{"formula": "InGaP2", "sg": "P3m1", "observed": "InGaP2 (phase not stated): band gap 1.8 eV", "xc": "GGA-PBE", "calculated energy band gap [eV]": 0.56}